Computed values

Task: estimate the PBE result for the (111) facet of vacancy-ordered double perovskite K2PtBr6 (6.1-Å-thick slab).
Answer: IP 6.29 eV

Task: estimate the PBE result for the (010) surface of Ta2O5 (space group Pmmn) (6.6 Å film).
Answer: IP 5.60 eV

Q: What does r2SCAN+rVV10 give for an atomically thin sheet of Sn2SSe (space group P21/m) (2L)?
A: The IP is 4.51 eV.

Task: estimate the HSE06 result for the (110) facet of ZrTiO4 (space group C2/m) (11.0-Å-thick slab).
Answer: IP 8.07 eV

Q: What does LDA give for the (11-20) facet of Ga2In3As5 (space group R3m) (8.4-Å-thick slab)?
A: The IP is 5.08 eV.

When SiO2 (amorphous) is measured, the ionisation energy is 9.4 eV.
Q: What does r2SCAN give for the (100) facet of cristobalite SiO2 (space group P41212) (5.0-Å-thick slab)?
A: The IP is 9.00 eV.

Task: estimate the PBE+D3(BJ) result for the (001) facet of B1 LiCl (12.7-Å-thick slab).
Answer: IP 6.96 eV

Task: estimate the r2SCAN result for the (11-20) surface of MgGeN2 (space group R3m) (9.6 Å film).
Answer: IP 5.04 eV

Task: estimate the r2SCAN result for the (010) surface of MgCd2C3N6 (space group C2/m) (15.5 Å film).
Answer: IP 5.06 eV

Q: What does PBE+D3 give for the (11-20) facet of InGaZnO4 (space group R3m) (8.4-Å-thick slab)?
A: The IP is 6.07 eV.

Q: What does revPBE give for the (010) facet of Ga3AlP2As2 (space group Cm) (7.9-Å-thick slab)?
A: The IP is 5.19 eV.

Q: What does r2SCAN give for the (11-20) facet of wurtzite MgSe (8.4-Å-thick slab)?
A: The IP is 6.59 eV.

Q: What does LDA give for the (010) surface of AgCuS (space group Cmcm) (13.4 Å film)?
A: The IP is 5.01 eV.

Task: estimate the PBE+D3(BJ) result for a sheet of WMo2S6 (space group Cm) (2 layers) (remark: doubtful).
Answer: IP 5.36 eV

Task: estimate the HSEsol result for the (11-20) facet of CdHgSSe (space group P3m1) (6.5-Å-thick slab).
Answer: IP 6.42 eV

Q: What does PW91 give for the (100) facet of Sc3Ga2N5 (space group C2/m) (13.5-Å-thick slab)?
A: The IP is 4.06 eV.

Q: What does PBE give for the (100) surface of In2Te5 (space group I4/m) (12.0 Å film)?
A: The IP is 5.36 eV.

Q: What does PBEsol give for the (100) surface of YScInN3 (space group C2/m) (14.7 Å film)?
A: The IP is 3.24 eV.

Experiment gives TiO2 (anatase, I41/amd) an ionisation energy of 7.3 eV (valence band maximum relative to vacuum).
Q: What does PBEsol give for the (100) surface of TiO2(B) (space group C2/m) (5.8 Å film)?
A: The IP is 7.97 eV.

Experiment gives SnS2 (P-3m1) an ionisation energy of 6.44 eV (single crystal, 300 K, slight surface contamination, possible band bending, XPS).
Q: What does HSE06@PBE give for the (110) facet of SnS2 (space group I-42d) (11.7-Å-thick slab)?
A: The IP is 7.27 eV.

Q: What does PBEsol give for the (110) facet of TiS2 (space group I-42d) (5.7-Å-thick slab) (remark: doubtful: the cells may differ in a second way, such as a distortion that only some of them made, so their differences needn't come from the stated change)?
A: The IP is 6.45 eV.

Q: What does MS2 give for the (110) facet of zircon-type CaCrO4 (5.2-Å-thick slab) (remark: doubtful)?
A: The IP is 7.64 eV.

Task: estimate the LDA result for the (11-20) facet of CdZnSe2 (space group P3m1) (6.2-Å-thick slab).
Answer: IP 6.08 eV

Q: What does HSE06@PBE give for an atomically thin sheet of In4Se3S (space group Pm) (2L) (remark: doubtful)?
A: The IP is 6.07 eV.

Q: What does PBEsol give for the (11-20) facet of NaYS2 (space group R-3m) (7.9-Å-thick slab)?
A: The IP is 5.03 eV.

Q: What does PBE give for the (10-10) facet of ZrSiC2 (space group P63mc) (14.3-Å-thick slab)?
A: The IP is 3.20 eV.

Task: estimate the r2SCAN result for the (001) facet of Si (space group Ia-3) (film thickness: 6.7 Å, termination: H).
Answer: IP 4.54 eV

Q: What does PBE give for an atomically thin sheet of CdI2-type HfS2 (1 monolayer)?
A: The IP is 6.58 eV.

Task: estimate the HSE06+D3(BJ) result for the (11-20) surface of Al2NP (space group P3m1) (5.2 Å film).
Answer: IP 5.88 eV

Experimentally, SnO (P4/nmm) has an ionisation energy of 4.65 eV (film, p-type, measured in air, photoelectron spectroscopy in air).
Q: What does LDA give for an atomically thin sheet of SnO (space group Pmn21) (4L)?
A: The IP is 5.15 eV.

Q: What does rev-vdW-DF2 give for an atomically thin sheet of VMo2ReS8?
A: The IP is 5.94 eV.

Task: estimate the PBE result for the (11-20) facet of Al2AsSb (space group R3m) (6.3-Å-thick slab).
Answer: IP 5.07 eV